DFT results

formula, case, theory, remark, projectile–nearest-atom separation at 1 fs [Å], projectile–nearest-atom separation at 6 fs [Å], projectile–nearest-atom separation at 11 fs [Å], projectile–nearest-atom separation at 16.3 fs [Å], projectile–nearest-atom separation at 22.6 fs [Å], projectile–nearest-atom separation at 25.4 fs [Å]
bare TiN(100), "one impact of a neutral 35 eV Ar atom, incident along the normal, aimed at a point 0.1 Å from the highest atom, which is N, on a line that passes 0.10 Å from N at the top and 0.10 Å from Ti 2.2 Å below the top, slab at 0 K, depths below the host's highest atom, negative above it", r²SCAN molecular dynamics, "one trajectory, not a mean", 3.57, 2.92, 2.29, 1.73, 1.50, 1.56